First-principles data

Calculations on gaseous CClI2 (name: chlorodiiodomethyl radical) with ωB97M-V//ωB97X-D3(BJ) yield a change in the cation's energy on relaxing from the neutral's geometry of -0.16 eV and a change in the anion's energy on relaxing from the neutral's geometry of -1.05 eV.
Calculations on gaseous ZnHI (name: hydridoiodozinc) with ωB97M-V//ωB97X-D3(BJ) yield a change in the cation's energy on relaxing from the neutral's geometry of -0.13 eV.
Calculations on gaseous GaO (name: gallium monoxide) with ωB97M-V//ωB97X-D3(BJ) yield a change in the cation's energy on relaxing from the neutral's geometry of -0.23 eV and a change in the anion's energy on relaxing from the neutral's geometry of 0.00 eV.
Calculations on gaseous ZrCl(NMe2)2 (name: chlorobis(dimethylamido)zirconium) with ωB97M-V//ωB97X-D3(BJ) yield a change in the cation's energy on relaxing from the neutral's geometry of -0.12 eV and a change in the anion's energy on relaxing from the neutral's geometry of -0.08 eV.
Calculations on gaseous SnHMe3 (name: hydridotrimethyltin) with ωB97M-V//ωB97X-D3(BJ) yield a change in the cation's energy on relaxing from the neutral's geometry of -1.01 eV.
Calculations on gaseous AlH3(SMe2) (name: (dimethyl sulfide)trihydridoaluminium) with ωB97M-V//ωB97X-D3(BJ) yield a change in the cation's energy on relaxing from the neutral's geometry of -1.09 eV.
With ωB97M-V//ωB97X-D3(BJ), we obtain for gaseous AlCl(OEt) (name: chloro(ethoxo)aluminium) a change in the cation's energy on relaxing from the neutral's geometry of -1.34 eV and a change in the anion's energy on relaxing from the neutral's geometry of -0.52 eV.
With ωB97M-V//ωB97X-D3(BJ), we obtain for gaseous Hguan (name: N,N'-diisopropyl-N'',N''-dimethylguanidine) a change in the cation's energy on relaxing from the neutral's geometry of -0.80 eV.
With ωB97M-V//ωB97X-D3(BJ), we obtain for gaseous GeO2 (name: germanium dioxide) a change in the cation's energy on relaxing from the neutral's geometry of -0.16 eV and a change in the anion's energy on relaxing from the neutral's geometry of -0.94 eV.
With ωB97M-V//ωB97X-D3(BJ), we obtain for gaseous Rh(NH2)(chd) (name: amido(1,3-cyclohexadiene)rhodium) a change in the cation's energy on relaxing from the neutral's geometry of -0.44 eV.
With ωB97M-V//ωB97X-D3(BJ), we obtain for gaseous Co(SiH3)(CO)3 (name: tricarbonyl(silyl)cobalt) a change in the cation's energy on relaxing from the neutral's geometry of -0.79 eV and a change in the anion's energy on relaxing from the neutral's geometry of -1.20 eV.
Calculations on gaseous SiMe3(SMe) (name: (methanethiolato)trimethylsilane) with ωB97M-V//ωB97X-D3(BJ) yield a change in the cation's energy on relaxing from the neutral's geometry of -0.29 eV.
Calculations on gaseous SiF2I (name: difluoroiodosilyl radical) with ωB97M-V//ωB97X-D3(BJ) yield a change in the cation's energy on relaxing from the neutral's geometry of -1.20 eV and a change in the anion's energy on relaxing from the neutral's geometry of -0.95 eV.
With ωB97M-V//ωB97X-D3(BJ), we obtain for gaseous GaMeBr (name: bromo(methyl)gallium) a change in the cation's energy on relaxing from the neutral's geometry of -1.16 eV and a change in the anion's energy on relaxing from the neutral's geometry of -0.51 eV.
With ωB97M-V//ωB97X-D3(BJ), we obtain for gaseous SiH(OEt) (name: ethoxohydridosilicon) a change in the cation's energy on relaxing from the neutral's geometry of -0.56 eV and a change in the anion's energy on relaxing from the neutral's geometry of -0.13 eV.
With ωB97M-V//ωB97X-D3(BJ), we obtain for gaseous MoCl(OMe) (name: chloro(methoxo)molybdenum) a change in the cation's energy on relaxing from the neutral's geometry of -0.48 eV and a change in the anion's energy on relaxing from the neutral's geometry of -0.40 eV.